Computed values

We ran optB88-vdW//r²SCAN+rVV10 on the reaction Hf(MeCp)2Me(OMe) → HfC13H17O(Cl)* + CH3* (in which the surface's Si-Cl bond parts, with what it took from the surface in brackets; Hf(MeCp)2Me(OMe) = methoxo(methyl)bis(methylcyclopentadienyl)hafnium) on Cl-terminated Si(100)-(2×1), one Cl per surface dimer atom (1.18 nm² supercell) (remark: r2SCAN+rVV10 missed its lab check on barriers) and found that its activation barrier (from the adsorbed state) is 1.69 eV and its transition-state energy (relative to the separated reactants) is 0.85 eV.

When the reaction Hf(NEtMe)4 → C12H31HfN4* + H* (by C-H scission; Hf(NEtMe)4 = tetrakis(ethylmethylamido)hafnium) on bare W-terminated (0001) surface of WC (0.88 nm² supercell) is calculated with rev-vdW-DF2//r²SCAN+rVV10 (remark: r2SCAN+rVV10 missed its lab check on barriers; a lower, reacted state exists; crowded by its periodic images), the activation barrier (from the adsorbed state) is 0.40 eV.

We ran optB88-vdW//r²SCAN+rVV10 on the reaction C3H3N2* + H* → imidazole at a full inhibitor layer of imidazole (bound by imidazole + OH* → C3H3N2* + H2O; 3.3 per nm²) on a-HfO2 slab with 6.7 surface OH per nm² (1.19 nm² supercell) (remark: r2SCAN+rVV10 missed its lab check on layers' densities and losses; one patch of a glass that a learned potential made) and found that its activation barrier is 0.12 eV.

When the reaction RuCp2 → Ru(C5H5)* + C5H5* (RuCp2 = bis(cyclopentadienyl)ruthenium) on amorphous Al2O3 with 7.2 F per nm² (1.11 nm² cell) is calculated with rev-vdW-DF2//r²SCAN+rVV10 (remark: r2SCAN+rVV10 missed its lab check on barriers; a lower path may exist; a structure isn't fully relaxed; one patch of a glass that a learned potential made; the slab has a lower form), the activation barrier (from the adsorbed state) is 3.30 eV and the transition-state energy (relative to the separated reactants) is 2.40 eV.

We ran optB88-vdW//r²SCAN+rVV10 on the reaction Ru(EtCp)* + H2 → RuH(EtCp)* + H* (with that H on an atom that held the fragment) on methylated amorphous SiO2 (a model of SiOCH), with 2.8 Si-CH3 and 1.4 OH per nm², carrying the product of O-H* + Ru(EtCp)(NC4H4) → O-Ru(EtCp)* + pyrrole (1.45 nm² cell) (remark: not checked against measurements; one patch of a glass that a learned potential made; the reference surface relaxed to a lower form; the slab may have a lower form) and found that its activation barrier (from the adsorbed state) is 1.12 eV, its transition-state energy (relative to the separated reactants) is 0.64 eV and its reaction energy (from the separated reactants to the adsorbed products) is 0.57 eV.

We ran ωB97M-V//r²SCAN+rVV10 on the reaction MoH2(C5H5)* + H2 → MoH3(C5H5)* + H* (with that H on an atom that held the fragment) on amorphous Si3N4 with 4.3 NH2 and 4.3 NH per nm², carrying the product of N-H* + MoCp2H2 → N-MoH2(C5H5)* + CpH (1.16 nm² supercell) (remark: not checked against measurements; includes a rearrangement of the surface; its edge-sharing tetrahedra may be unusually reactive; one patch of a glass that a learned potential made; the slab has a lower form) and found that its activation barrier (from the adsorbed state) is 0.78 eV.

We ran r²SCAN+rVV10 on the reaction Mo(cht)(CO)3 → Mo(cht)(CO)2* + CO* (and then CO leaves to the gas; Mo(cht)(CO)3 = tricarbonyl(cycloheptatriene)molybdenum) at a full inhibitor layer of pyridine (bound by pyridine → C5H4N* + ½ H2; 4.5 per nm²), less one molecule per cell, on bare TiN(100) (1.78 nm² cell) (remark: not checked against measurements; a spectator ligand has slipped on or left its metal; an unconfirmed saddle; its electronic state is in doubt) and found that its activation barrier (from the adsorbed state) is 1.78 eV.

We ran RPBE//r²SCAN+rVV10 on the reaction C11H19O2* + H2 → Hthd + H* at a full inhibitor layer of 2,2,6,6-tetramethyl-3,5-heptanedione (enol) (bound by Hthd → C11H19O2* + ½ H2; 1.3 per nm²) on Mo (110), bare (1.54 nm² supercell) (remark: r2SCAN+rVV10 missed its lab check on layers' densities and losses; a bond of the adsorbed molecule is much longer than in the gas; a higher saddle may lie on the way) and found that its activation barrier (from the adsorbed state) is 1.12 eV.